TiSi2 (space group Cmcm), freestanding 1.78 nm (001) film, 10 atomic layers by r²SCAN => N(EF) 0.219 states/(eV atom)
AlNi3 (space group Pm-3m), vacancies created by randomly removing Ni atoms, 5.8 per 100 lattice sites, or 8% of the Ni sites, begun with parallel moments by r2SCAN on PBEsol geometries (remark: any ferromagnetism of this host is weak, and may not be real; this functional tends to overestimate metals' moments) => N(EF) 0.61 states/(eV atom)
Ru (space group P6_3/mmc), randomly distributed substitutional Cu on Ru sites, 3.1 per 100 lattice sites by GGA-PBEsol => N(EF) 0.85 states/(eV atom)
Rh (space group Fm-3m), randomly placed Mo atoms on Rh sites, 12.0 per 100 lattice sites by LDA on PBEsol geometries => N(EF) 1.1 states/(eV atom)
OsSi (space group Pm-3m), freestanding 0.47-nm-diameter nanowire oriented along the [100] direction, 4 atoms per repeat, as Os2Si2 by PBEsol on rescaled r2SCAN geometries (remark: run without spin, though it may be magnetic) => N(EF) 0.821 states/(eV atom)
HfN (space group Fm-3m), free-standing 0.6 nm diameter [110] nanowire, 8 atoms per repeat, as Hf4N4 by RPBE on rescaled r2SCAN geometries => N(EF) 0.275 states/(eV atom)
amorphous-phase Ti45N30O25, melt-quenched by GGA-PBEsol (remark: a learned potential made the glass) => electronic density of states at the Fermi energy 0.43 states/(eV atom)
IrAl3 (space group P6_3/mmc), freestanding 1.07 nm (11-20) film, 5 atomic layers by PBEsol on rescaled r2SCAN geometries => N(EF) 0.243 states/(eV atom)
amorphous Mo45Si30N25, melt-quenched by GGA-PBEsol (remark: a learned potential made the glass) => electronic density of states at the Fermi energy 0.48 states/(eV atom)
Mo (space group Im-3m), randomly placed Re atoms on Mo sites, 6.0 per 100 lattice sites by r2SCAN on PBEsol geometries => N(EF) 0.57 states/(eV atom)
Re (space group P6_3/mmc), freestanding 2.95 nm (10-11) film, 28 atomic layers, both faces Re-terminated and cut 0.35 Å above the next layer by r²SCAN => N(EF) 0.783 states/(eV atom)
Ni2Si (space group Pnma), freestanding 0.81-nm-diameter nanowire oriented along the [010] direction, 18 atoms per repeat, as Ni12Si6 by PBEsol on rescaled r2SCAN geometries (remark: partly reconstructed from the ideal cut) => N(EF) 0.535 states/(eV atom)
ZrSi2 (space group Cmcm), freestanding 3.22 nm (010) film, 21 atomic layers, both faces Si-terminated and cut 2.14 Å above the next Zr layer by RPBE on rescaled r2SCAN geometries => N(EF) 0.355 states/(eV atom)
AlNi (space group Pm-3m), randomly distributed substitutional S on Al sites, 11.8 per 100 lattice sites, or 24% of the Al sites by r2SCAN on PBEsol geometries (remark: the lattice partly rebuilt itself on relaxing; not fully relaxed) => N(EF) 0.36 states/(eV atom)
Cu (space group Fm-3m), randomly distributed substitutional W on Cu sites, 2.9 per 100 lattice sites by LDA on PBEsol geometries => N(EF) 0.35 states/(eV atom)
CuAl2 (space group I4/mcm), free-standing 3.11 nm thick (110) film, 29 atomic layers, both faces Al-terminated and cut 1.35 Å above the next Al layer, with 4.9 H atoms/nm² adsorbed in an ordered layer on the top face by RPBE on rescaled r2SCAN geometries => electronic density of states D(EF) per atom of the conducting material 0.334 states/(eV atom)
VSi2 (space group P6222), antisite disorder, long-range order parameter 0.50, where 1 is ordered and 0 random, begun with parallel moments by r2SCAN on PBEsol geometries (remark: the lattice partly rebuilt itself on relaxing; a cell changed shape, which a film might not allow; this functional tends to overestimate metals' moments) => N(EF) 0.48 states/(eV atom), energy per atom relative to the perfect crystal 0.365 eV per atom
CoSi (space group P2_13), randomly distributed O interstitials, 6.2 per 100 lattice sites, begun with parallel moments by r2SCAN on PBEsol geometries (remark: this functional tends to overestimate metals' moments) => N(EF) 0.25 states/(eV atom)
HfSi2 (space group Cmcm), free-standing 1.3 nm diameter [001] nanowire, 30 atoms per repeat, as Hf10Si20 by PBEsol + non-self-consistent spin-orbit coupling on rescaled r2SCAN geometries => N(EF) 0.400 states/(eV atom)
amorphous-phase Ta60N15O25, melt-quenched by GGA-PBEsol (remark: a learned potential made the glass) => electronic density of states at the Fermi energy 0.44 states/(eV atom)
amorphous-phase Mo30Si45C25, melt-quenched by GGA-PBEsol (remark: some light atoms bonded to each other; a learned potential made the glass) => electronic density of states at the Fermi energy 0.39 states/(eV atom)
ScAl3 (space group Pm-3m), randomly distributed substitutional Ir on Al sites, 2.9 per 100 lattice sites, or 4% of the Al sites by LDA on PBEsol geometries => N(EF) 0.36 states/(eV atom)
amorphous Mo60Si15O25, melt-quenched by GGA-PBEsol (remark: a learned potential made the glass) => electronic density of states at the Fermi energy 0.53 states/(eV atom)
AlRh (space group Pm-3m), randomly distributed substitutional Ni on Rh sites, 2.8 per 100 lattice sites, or 6% of the Rh sites by r2SCAN on PBEsol geometries => N(EF) 0.33 states/(eV atom)